DFT results

[HSE] α-quartz silica, Ir at the Si position (Ir_Si), spin magnetic moments of 1 and 0 μB in charge states +2 and +1, respectively: (2+/1+) defect level above the top of the valence band = 0.14 eV, (2+/1+) defect level below the bottom of the conduction band = 7.68 eV
[harmonic transition-state theory on rev-vdW-DF2] the reaction TaHBr4* → TaBr4* + H* on Al-terminated Al3Ta(110) (remark: this method missed its lab check on barriers): 200 °C forward rate constant, log10(k/s⁻¹) = 7.7, 300 °C forward rate constant, log10(k/s⁻¹) = 8.6, 400 °C forward rate constant, log10(k/s⁻¹) = 9.2, log10 of the reverse rate coefficient in s⁻¹ per surface site at 300 °C, for unit coverages of the reacting species = 8.4
[r²SCAN] InGaZnO4 in a low-density amorphous state at 5.24 g/cm³, O atom (bonded to 1 In and 2 Ga; 3.18 Å from the defect) at an O vacancy (charge 0; the missing O was bonded to 2 Ga and 1 Zn; nearest metals Zn at 1.4 Å, Ga at 1.7 Å, Ga at 2.8 Å, Ga at 3.6 Å and In at 3.7 Å) (remark: not checked against measurements; a learned potential made the glass; with the core hole its sign may differ): initial-state contribution to the O 1s binding energy shift from the average over O atoms in the defect-free film = -0.07 eV, defect-induced initial-state shift in the O 1s binding energy of the same atom = -0.10 eV
[optB88-vdW//r2SCAN+rVV10] amorphous HfO2 film surface with an areal OH density of 6.7/nm², reaction O-H* + TiCl4 → O-TiCl3* + HCl, 1.19 nm² supercell (remark: not checked against measurements; one patch of a glass that a learned potential made): energy change of reaction from isolated reactants to adsorbed products = -1.55 eV, reaction energy between isolated reactants and isolated products = -1.27 eV, energy required to desorb the gaseous product = 0.28 eV
[rev-vdW-DF2] Ru(PF3)5 on N/Ru(0001) at an N precoverage of 3.8 atoms/nm², surface cell area 1.59 nm²: q_Bader(ads) = -0.07 e, adsorption-induced work function change = -0.23 eV, top harmonic vibrational frequency of the adsorbed species = 909 1/cm
[r2SCAN+rVV10] free-standing (001) slab of polar orthorhombic (Pca21) ZrO2 with 6 cation layers, bulk P ∥ c, 1×2 cell, 2 × [OH⁻(ads) on the +P face, H⁺(ads) on the −P face] per 53 Å² cell (remark: not checked against measurements): effective coordination number (ECN) in cation layer 1, counting from the positively polarised face = 5.4, effective coordination number (ECN) in cation layer 2, counting from the positively polarised face = 6.8, effective coordination number (ECN) in cation layer 3, counting from the positively polarised face = 6.7, effective coordination number (ECN) in cation layer 4, counting from the positively polarised face = 6.7, effective coordination number (ECN) in cation layer 5, counting from the positively polarised face = 6.6, effective coordination number (ECN) in cation layer 6, counting from the positively polarised face = 5.4
[rev-vdW-DF2//r2SCAN+rVV10] bare TiN(100), reaction RuO4 → RuO3* + O* at a full inhibitor layer of acetylacetone (enol) (bound by Hacac → C5H7O2* + ½ H2; 3.4 per nm²), less one molecule per cell,, 1.78 nm² cell (remark: not checked against measurements; its electronic state is in doubt; other bonds change too): energy change of reaction from isolated reactants to adsorbed products = -6.09 eV
[harmonic transition-state theory on r2SCAN+rVV10//rev-vdW-DF2] reaction MoO2(acac)2* + O* → MoO2(CH3C(O)CHC(CH2)O)(acac)* + OH* on Mo(321), acac: acetylacetonate (remark: the same calculation in rev-vdW-DF2 missed its lab check on barriers; the barrier may be far too high, as the path may not begin at the reactant's lowest pose): log10 k_fwd (s⁻¹ per site, unit coverages) at 200 °C = -6.8, log10 k_fwd (s⁻¹ per site, unit coverages) at 300 °C = -3.3, log10 k_fwd (s⁻¹ per site, unit coverages) at 400 °C = -0.9, log10 of the reverse rate coefficient in s⁻¹ per surface site at 300 °C, for unit coverages of the reacting species = -12.5
[harmonic transition-state theory on optB88-vdW//rev-vdW-DF2] reaction Ir(MeCp)(cod)* → Ir(cod)* + (MeCp)* on Ir(111), cod: 1,5-cyclooctadiene (remark: the same calculation in rev-vdW-DF2 missed its lab check on barriers; the saddle is mainly another motion than the bond's breaking): 200 °C forward rate constant, log10(k/s⁻¹) = 4.8, 300 °C forward rate constant, log10(k/s⁻¹) = 6.3, 400 °C forward rate constant, log10(k/s⁻¹) = 7.4, log10 of the reverse rate coefficient in s⁻¹ per surface site at 300 °C, for unit coverages of the reacting species = -16.6, base-10 logarithm of the reactive sticking coefficient at 300 °C = -0.1
[r²SCAN] amorphous In-Ga-Zn-O (In:Ga:Zn = 2:1:1), In atom (with a share of the trapped electrons; neighbours O at 2.10, 2.11, 2.13 and 2.54 Å; nearest metal In at 2.98 Å; 1.7 Å from the defect) at an O vacancy (charge 0; the missing O was bonded to 4 In; nearest metals In at 1.7 Å, In at 1.9 Å, In at 2.4 Å, In at 2.7 Å and In at 3.6 Å) (remark: a learned potential made the glass): excess s-electron population in the atomic sphere over that of the same atom in the absence of the defect = 0.10
[PBEsol ΔSCF on r2SCAN+rVV10 geometries] Si(100)-(2×1), with one Cl on each dimer atom, surface Si atom (bonded to Cl and 3 Si; 3.2 Å below the adsorbate-free surface's top heavy atom) beside intact adsorbed RuO4, coverage 0.85 per nm² (remark: its lab check passed, but had no case like this; at best metastable, as a reacted form is lower; a bond of the surface opens): Si 2p3/2 XPS binding energy referred to the vacuum level of the surface before adsorption and calibrated to a single measured peak = 105.74 eV, Si 2p3/2 core-level shift with respect to the substrate line = 0.73 eV
[PBE0-D3(BJ)//ωB97X-D3(BJ)] electron-attachment-induced cleavage of vapor-phase AlCl2(NiPr2) into neutral AlCl(NiPr2) and the atomic chlorine anion (remark: not checked against measurements): thermochemical threshold at 0 K = 1.45 eV
[PBEsol on rescaled r2SCAN geometries] TiSi2 (titanium disilicide) [Cmcm, #63], free-standing [100] nanowire (d = 0.55 nm), 6 atoms/cell, cell formula Ti2Si4 (remark: this method missed its lab check on elements' work functions): workfunction ϕ = 3.82 eV
[optB88-vdW//rev-vdW-DF2] N-adsorbed δ-Ni2Si(100) (Ni termination, axis order b < a < c), surface cell area 1.05 nm² (remark: not checked against measurements; the surface itself rearranges): E_f per adsorbate at 5.7 nm⁻² (average, referenced to N2(g)) = 0.28 eV
[B2GP-PLYP-D3(BJ)//ωB97X-D3(BJ)] Br⁺ fragment ion production via e⁻ + AlFBr → AlF + Br⁺ + 2e⁻ in the gas phase (remark: not checked against measurements): thermochemical threshold at 0 K = 13.91 eV
[CCSD(T)//ωB97X-D3(BJ)] the gas-phase dissociative ionization e⁻ + SnCl3(OH) → SnCl2(OH)⁺ + Cl + 2 e⁻ (remark: not checked against measurements): thermochemical threshold at 0 K = 12.10 eV
[PBEsol ΔSCF on r2SCAN+rVV10 geometries] structurally distorted (100)-oriented cubic TaN with a bare surface, surface Ta atom (bonded to H and 4 N, and to Si of the adsorbate; 0.5 Å below the adsorbate-free surface's top heavy atom; one of 2 alike) beside reacted trisilylamine (split into SiH2 (on N and Ta), 3 × H (on Ta) and H4NSi2 (on N and Ta)), θ = 0.65 nm⁻² (remark: its lab check passed, but had no case like this; the thin slab distorts; the surface is metastable, as it has a lower form; the slab is probably too thin, so it may be 0.4 eV off; its calibration, in a metal, may not carry over; other products may be lower): Ta 4f7/2 binding energy (referenced to the Fermi level, calibrated to one measured line) = 23.06 eV
[r2SCAN with semicore states] amorphous In-Ga-Zn-O (In:Ga:Zn = 3:1:1), In atom (bonded to 6 O at 2.08 to 2.27 Å), non-defective cell, melt-quench realization 1 (remark: such values missed their lab check, which had only other elements; a learned potential made the glass): C_Q (e²qQ/h) of ¹¹⁵In = 109 MHz
[HSE] zinc-blende AlAs [F-43m], Si on Al's site next to interstitial H, in its lowest form at each charge (remark: the pair may not be bound; not checked against measurements): minimum principal component of the elastic dipole tensor, charge state +2, Fermi level at the valence band maximum (positive for expansion) = 2.1 eV, P2 (principal elastic dipole components ordered P1 ≤ P2 ≤ P3, positive = expansive), q = +2, EF = E_VBM = 2.2 eV, largest principal elastic dipole component, q = +2, Fermi level referenced to and set at the VBM (positive sign for lattice dilation) = 5.8 eV
[RPBE-D3(0) on r2SCAN+rVV10 geometries] one HCl molecule on free-standing graphene with a six-atom hole (one ring) whose 6 rim atoms are replaced by O (remark: r2SCAN+rVV10 missed its lab check on the few such cases measured): adsorption energy E_ads in the physisorbed state (negative when bound) = -0.252 eV
[ωB97X-D3(BJ)] gaseous CuHF⁻, singlet, anion of: fluorohydridocopper: harmonic vibrational frequency of mode 1 of 4 (ascending order) = 485 1/cm, harmonic vibrational frequency of mode 2 of 4 (ascending order) = 492 1/cm, harmonic vibrational frequency of mode 3 of 4 (ascending order) = 495 1/cm, harmonic vibrational frequency of mode 4 of 4 (ascending order) = 1730 1/cm
[r²SCAN] wurtzite GaN [P63mc], Ge on Ga's site next to a vacancy of N, in its lowest form at each charge (remark: the pair may not be bound; not checked against measurements): minimum principal component of the elastic dipole tensor, charge state +2, Fermi level at the valence band maximum (positive for expansion) = -1.0 eV, P2 (principal elastic dipole components ordered P1 ≤ P2 ≤ P3, positive = expansive), q = +2, EF = E_VBM = 3.2 eV, largest principal elastic dipole component, q = +2, Fermi level referenced to and set at the VBM (positive sign for lattice dilation) = 4.3 eV
[r²SCAN] Al2O3 (alumina) [R-3c, #167], corundum structure, uniaxial tension along [0001], all other stress components relaxed: ΔV/V0 at 1% tensile strain = 0.6 %, ΔV/V0 at 2.5% tensile strain = 1.6 %, ΔV/V0 at 5% tensile strain = 3.4 %, ΔV/V0 at 7.5% tensile strain = 5.2 %, ΔV/V0 at 10% tensile strain = 7.1 %, ΔV/V0 at 12.5% tensile strain = 9.0 %